Calculated properties

compound & symmetry & case & method & remark & isotropic ²⁷Al hyperfine coupling a [MHz] & axial ²⁷Al hyperfine coupling b (A∥ = a + 2b) [MHz] \\
\hline
wurtzite AlN & P63mc & Au on Al's site, charge 0, spin 1, about C1 symmetry, nucleus: Al with 4 N at 1.87 to 1.90 Å, 3.14 Å from the atom with the most spin & PBEsol on HSE06 geometries & the isotropic part lacks core polarization & -4.16 & 0.38 \\